DFT results

anatase hafnium oxide
functional: PBE0
calculated band gap Eg: 6.87 eV
experimental value: HfO2 (phase not stated): band gap 5.9 eV

cesium strontium chloride (Pm-3m), on the lattice of CsCdCl3
functional: DFT (r2SCAN)
electron effective mass m*: 0.53 m₀

rocksalt barium sulfide (Fm-3m), +1.5% biaxial strain in the (111) plane
functional: PBE0
calculated Eg^dir: 4.069 eV
experimental value: unstrained BaS (NaCl type, Fm-3m): smallest direct gap 3.94 eV (single crystal, 2 K, direct gap at X point)

HfSiC2 (P-4m2)
functional: DFT (PBE)
c44: 31.47 GPa
VRH Poisson's ratio: 0.373
polycrystalline longitudinal sound velocity: 5.698 km/s
S-wave velocity of the polycrystalline material: 2.568 km/s
θD from elastic constants: 366.1 K

ScAlN2 (R3m)
functional: DFT-LDA
calculated Eg^dir: 3.081 eV

Ca2SO (P4/mmm)
functional: revPBE+D3(BJ)
remark: doubtful: the cell and its end members may not have kept one structure
excess enthalpy over a mechanical mixture of Fm-3m CaO and Fm-3m CaS: 273.4 meV atom⁻¹

TaNbC2 (P-6m2)
functional: DFT (r2SCAN)
average DOS within approximately ±0.2 eV of the Fermi level: 0.791 states/eV per atom
mean Fermi velocity ⟨vF⟩: 3.592 10⁵ m/s
G_Hill: 118.1 GPa
VRH Young's modulus: 312.1 GPa
c11: 508.4 GPa
c12: 168.8 GPa

WMoCSi (P3m1)
functional: AM05
product of resistivity and electron mean free path in the ab plane: 18.35 10⁻¹⁶ Ω m²
ρ0λ along c: 11.29 10⁻¹⁶ Ω m²

hexagonal close-packed magnesium, +1.5% biaxial strain in the (10-10) plane
functional: DFT (PBEsol)
lattice constant c: 5.216 Å
ρ_calc: 1.773 g/cm3
mean nearest-neighbor separation: 3.149 Å
shortest Mg–neighbor distance in the first coordination shell: 3.149 Å
longest Mg bond length in the first coordination shell: 3.229 Å
out-of-plane strain normal to (10-10): -1.902 %
experimental value: unstrained Mg (hcp, P63/mmc): a = 3.209, c = 5.213 Å (293 K), density 1.737 g/cm³ (291 K, 99.9% Mg, X-ray diffraction)

hexagonal-diamond Ge (P63/mmc)
functional: hybrid DFT (HSE06)
calculated band gap Eg: 0.30 eV

YPtP (F-43m)
functional: PET-OMAD-S (machine-learned potential)
wavenumber of the lowest-lying optical phonon at the Brillouin zone centre (negative if imaginary): 122.2 cm⁻¹

galena (PbS) (Fm-3m)
functional: TASK
hole effective mass (harmonic mean over directions): 0.155 m₀
experimental value: hole mass 0.1 m_e

marcasite iron ditelluride
functional: DFT (PBEsol)
bulk elastic modulus: 112 GPa

AlZrC2 (R-3m)
functional: DFT (PBE)
mean atomic volume: 11.6 Å³ per atom

Hf2Pd (I4/mmm)
functional: DFT (r2SCAN)
remark: without LO-TO splitting
highest phonon wavenumber at q = 0 (without LO–TO splitting): 174 cm⁻¹

TaHfWC3 (I4mm), on the lattice of TaNbWC3
functional: DFT (r2SCAN)
average DOS within approximately ±0.2 eV of the Fermi level: 0.298 states/eV per atom